Simulation summary

DFT-HSE06 predicts that Si on B's site next to Si on B's site in h-BN (space group P63/mmc) (at the measured lattice, charge +1, spin 1/2, about C1 symmetry, nucleus: N with 2 B at 1.43 to 1.44 Å and 1 Si at 1.70 Å, 1.7 Å from the atom with the most spin) has a principal component of A(¹⁴N) with the smallest absolute value of 15.6 MHz, a principal component of A(¹⁴N) with the second-largest magnitude of 15.9 MHz, a ¹⁴N hyperfine A-tensor eigenvalue with the largest absolute value of 25.2 MHz and a core spin-polarisation contribution to the ¹⁴N Fermi contact term of -2.59 MHz. DFT-HSE06 predicts that Os incorporated on the Al sublattice in aluminium nitride (charge -1, spin 1, about C3v symmetry, nucleus: N with 4 Al at 1.88 to 1.90 Å, 3.61 Å from the atom with the most spin, mean of 3 alike) has a principal component of A(¹⁴N) with the smallest absolute value of 0.86 MHz, a principal component of A(¹⁴N) with the second-largest magnitude of 0.97 MHz, a ¹⁴N hyperfine A-tensor eigenvalue with the largest absolute value of 1.61 MHz and a core spin-polarisation contribution to the ¹⁴N Fermi contact term of -0.13 MHz. DFT-HSE06 predicts that Al incorporated on the Ga sublattice next to F incorporated on the N sublattice in gallium mononitride (charge +1, spin 1/2, about Cs symmetry, nucleus: N with 4 Ga at 1.94 to 1.95 Å, 1.94 Å from the atom with the most spin, mean of 2 alike) (remark: this charge is never the stable one) has a principal component of A(¹⁴N) with the smallest absolute value of 16.4 MHz, a principal component of A(¹⁴N) with the second-largest magnitude of 16.5 MHz, a ¹⁴N hyperfine A-tensor eigenvalue with the largest absolute value of 23.2 MHz and a core spin-polarisation contribution to the ¹⁴N Fermi contact term of -1.87 MHz. DFT-HSE06 predicts that N incorporated on the O sublattice next to Zn incorporated on the Al sublattice in corundum (aluminium oxide) (charge 0, spin 1, about C1 symmetry, nucleus: N with 3 Al at 1.90 to 2.23 Å and 1 Zn at 2.28 Å, part of the defect and with the most spin) has a principal component of A(¹⁴N) with the smallest absolute value of -24.4 MHz, a principal component of A(¹⁴N) with the second-largest magnitude of 31.9 MHz, a ¹⁴N hyperfine A-tensor eigenvalue with the largest absolute value of 38.1 MHz and a core spin-polarisation contribution to the ¹⁴N Fermi contact term of -39.1 MHz.